| crystal | symmetry | system | method | remark | result |
|---|---|---|---|---|---|
| otherwise H-saturated Si(110) surface | - | band of the bend of GeH bonded to Ge and two Si (2 modes per cell) at the reacting site after the step SiH3CH3(g) → SiH2CH3* + H* (at two bonded surface atoms (bare Ge and bare Ge)), simulation cell of 1.3 nm² | DFT-PBEsol | not checked against measurements; the product may have lower forms; rough, from few k-points | in-plane IR intensity per cell (x + y) 550 km/mol |
| an adlayer of NH3 on Al/Ru-terminated RuAl(110) | - | 1.01 nm² cell | optB88-vdW//rev-vdW-DF2 | not checked against measurements; at best metastable in rev-vdW-DF2 | average adsorption energy per adsorbate at a coverage of 6.9 nm⁻² (negative if bound) -0.61 eV |
| AlN | - | Si$_\text{Al}$-Mg$_\text{Al}$ complex, q = +1, S = 1/2, approximately C1 symmetry | hybrid DFT (HSE06) | - | summed spin population Σρ(Al) -0.01 electrons; summed spin population Σρ(Mg) 0.02 electrons; summed spin population Σρ(N) 0.98 electrons; summed spin population Σρ(Si) 0.00 electrons |
| substitutional oxygen on the carbon site in the vicinity of the polar-face 4H-SiC/SiO$_{2}$ interface | - | 3.6 Å into 4H-SiC from interface 2 (C face, (000$\bar{1}$), 4H-SiC/SiO$_{2}$), site bonded to 4 Si | TASK | one site in one model; the same calculation in HSE06 missed its lab check | effective U for charge state +1 -0.91 eV |
| reaction Zr(CH3CH(CH2)CH3)I3* + H* → ZrI3* + CH3CH(CH3)CH3* on Al-terminated D023-ZrAl3(110) | - | - | harmonic transition-state theory on RPBE//rev-vdW-DF2 | - | log10 of the forward reaction rate per site in s⁻¹ at unit coverages and 200 °C 7.6; log10 of the forward reaction rate per site in s⁻¹ at unit coverages and 300 °C 8.6; log10 of the forward reaction rate per site in s⁻¹ at unit coverages and 400 °C 9.3; common logarithm of the rate constant of the back reaction in s⁻¹ per site, at 300 °C and unit coverages 2.1 |
| α-cristobalite SiO2(101) with 4.9 Cl per nm² | - | recoil ejection of Si from the surface, kick along the outward normal to the Si atom, which has 4 Si-O bonds to the surface and lies 3.37 Å below the highest atom, 1.63 nm² cell at 0 K, one trajectory after a recoil of 28.59 eV | r²SCAN molecular dynamics | - | polar ejection angle θ of SiCl$_{2}$ at the moment of escape 22 deg; in-plane COM kinetic energy of the outgoing SiCl$_{2}$ as it escapes the surface 0.54 eV; rovibrational kinetic energy of SiCl$_{2}$ as it clears the surface 2.06 eV; substrate kinetic energy as SiCl$_{2}$ escapes from the surface 2.78 eV; largest displacement of any substrate atom when the SiCl$_{2}$ fragment breaks free of the surface 2.45 Å |
| 4H-SiC | P63mc | Mg on Si's site next to Si on C's site, 4H polytype, charge -1, spin 1/2, on the quasi-cubic site of C and the quasi-cubic site of Si, about C3v symmetry, nucleus: C with 4 Si at 1.87 to 1.89 Å, 5.8 Å from the atom with the most spin, mean of 6 alike | DD-PBE0 on HSE06 geometries | - | ¹³C isotropic hyperfine parameter a$_{iso}$ 1.80 MHz; ¹³C anisotropic hyperfine parameter b (A∥ = a + 2b) 0.34 MHz; ∫(ρ↑ − ρ↓) dV over the atom's Voronoi cell 0.003 electrons |
| amorphous In-Ga-Zn oxide (In:Ga:Zn = 2:1:3) | - | Zn atom (bonded to 4 O; 3.13 Å from the defect) at an O vacancy (charge +2; the missing O was bonded to 2 In and 1 Zn; nearest metals Zn at 2.1 Å, In at 2.4 Å, In at 2.8 Å, Zn at 3.1 Å and Zn at 3.1 Å) | HSE06 on r²SCAN geometries | such values missed their lab check; a learned potential made the glass; includes a lasting rearrangement of the glass | nuclear quadrupole coupling constant C_Q of ⁶⁷Zn 18.5 MHz |
| reaction ScI3* + SiCl3* → ScI2* + SiCl3I* on Sc/Si-terminated ScSi(010) (axes c < a < b) | - | - | harmonic transition-state theory on rev-vdW-DF2 | this method missed its lab check on barriers; close to its periodic image, so may depend on the cell's size; only an estimate, as no saddle converged; a reactant or product has no intact minimum; further bonds break past the saddle | log10 of the forward reaction rate per site in s⁻¹ at unit coverages and 200 °C 5.7; log10 of the forward reaction rate per site in s⁻¹ at unit coverages and 300 °C 6.9; log10 of the forward reaction rate per site in s⁻¹ at unit coverages and 400 °C 7.7 |
| P vacancy point defect near the junction of GaAs(001) and In$_{0.5}$Ga$_{0.5}$P lattice-coherent with it in the plane | - | depth in In$_{0.5}$Ga$_{0.5}$P = 0.7 Å relative to interface 1, first-shell neighbours 3×Ga, 1×In | HISS | one site in one model; a metastable level in HSE06; not converged with the cell's size; the same calculation in HSE06 missed its lab check | Fermi level position above the GaAs VBM where the stable charge state changes between -1 and -2 1.53 eV |
| interstitially incorporated H close to where an amorphous HfO$_{2}$ film meets a single layer of MoS$_{2}$ | - | 0.5 Å into the amorphous HfO2 from interface 2, bonded to 1 O at charge +1, bonded to 1 S at charge -1, Fermi level at the VBM of monolayer MoS2, against H2 molecules | r²SCAN+rVV10 | one site in one model; not checked against measurements | E$_{form}$(q = +1) -2.28 eV; E$_{form}$(q = -1) 2.96 eV |
| clean GaAs(110) under +3.0% biaxial strain | - | reaction AsH3(g) → AsH2* + H* (dissociative adsorption; AsH2 goes to the Ga atom and H to the As atom) at two bonded surface atoms (bare Ga and bare As), surface supercell of 1.44 nm² | r²SCAN+rVV10 | not checked against measurements | adsorption energy of the reactant before it reacts (negative values mean binding) -0.66 eV; reaction energy from separated reactants to product -0.81 eV |
| O vacancy with added H and NH2 near the interface of SiO2 on Si(001) (model 2) | - | distance from interface 1 into the Si: 0.8 Å | hybrid DFT (HSE06) | one site in one model | net magnetic moment (spin only) in charge state +1 1 μ_B; Hirshfeld spin population of the most spin-polarized atom, Si, charge state +1 0.40 μ_B |
| interfacial N dangling bond backed by three Ga, with F added, in SiO$_{2}$ on the polar faces of GaN | - | 1.1 Å deep in GaN, interface 2, N-face (000$\bar{1}$) GaN/SiO$_{2}$ | hybrid DFT (HSE06) | one site in one model | net magnetic moment (spin only) in charge state 0 0.00 μ_B; nearest-neighbour distance of the F atom (F–N), q = 0 1.423 Å; net atomic charge on the F atom from IAO population analysis, charge state 0 -0.17 e |
| amorphous Si2N2O with 1.7 NH2, 3.4 OH and 3.4 NH per nm² | - | recoil ejection of H from the surface, kick along the outward normal to the H atom, which has 1 H-O bond to the surface and lies 1.06 Å below the highest atom, 1.18 nm² cell at 0 K | DFT (r2SCAN) | a learned potential made the glass | H–O distance (bond to the surface, before recoil) 0.96 Å; Bader partial charge on the recoil hydrogen atom before it is kicked 0.69 e; average net atomic charge (Bader) per O atom bonded to it before the recoil is applied -1.48 e |
| interstitial molecular N$_{2}$ in amorphous In-Ga-Zn-O with In:Ga:Zn of 5:1:6 | - | - | DD-PBE0 | a learned potential made the glass; not checked against measurements; a lower hop is often missed; one hop doesn't show how mobile it is | spread (1σ) over sites adjacent to voids in the lowest barrier for an elementary N$_{2}$ diffusion step at charge 0 0.36 eV |